DFT results

| crystal | symmetry | theory | remark | result |
|---|---|---|---|---|
| UAu2 | P6/mmm | PBEsol | not the ground state | minimum optical phonon frequency ω_min at the Γ point (imaginary modes negative) 68.37 cm^-1 |
| Hf3Sc3Rh4In6 | Amm2 | MACE-MPA-0 (machine-learned potential) | - | V/N 19.8 Å^3/atom |